Computed values

[PBEsol] cubic Ag (space group Fm-3m), (111) surface plane, 7.2 Å film (remark: doubtful: it includes the strain energy of another functional's geometry): surface formation energy = 1.04 J/m^2; vs measured: Ag (Fm-3m): mean surface energy 1.13 J/m² (solid-vapor)
[PBE+D3(BJ)] monoclinic Ag3BiIn2O6 (space group C2/m): direction-averaged hole mass mh (harmonic mean) = 1.567 m₀
[HSE06] Al5PAs4 (space group I-4m2), (100) surface, 6.0 Å film: VBM depth below vacuum = 5.85 eV
[PBE] hexagonal MoRu (space group P-6m2), (11-20) surface plane, 4.2 Å film: electron work function = 4.05 eV